DFT results

[harmonic transition-state theory on optB88-vdW//rev-vdW-DF2] SiBrCH3* → CH3* + SiBr* on Si-terminated NbSi2(10-12) (remark: the same calculation in rev-vdW-DF2 missed its lab check on barriers): log10 of the forward rate constant in s⁻¹ (200 °C) = -0.1, log10 of the forward rate constant in s⁻¹ (300 °C) = 2.1, log10 of the forward rate constant in s⁻¹ (400 °C) = 3.6, log10 of the backward rate constant in s⁻¹ (300 °C, per site at unit coverages) = -1.3
[harmonic transition-state theory on r²SCAN+rVV10//rev-vdW-DF2] the reaction C2H4* → CH2CH* + H* on Si-terminated C49-TiSi2(021) (axes a < c < b) (remark: the same calculation in rev-vdW-DF2 missed its lab check on barriers): log10 of the forward rate constant in s⁻¹ (200 °C) = 4.8, log10 of the forward rate constant in s⁻¹ (300 °C) = 6.2, log10 of the forward rate constant in s⁻¹ (400 °C) = 7.2, log10 of the backward rate constant in s⁻¹ (300 °C, per site at unit coverages) = 5.1, log10 of the reaction probability per collision from the gas (300 °C) = 0.0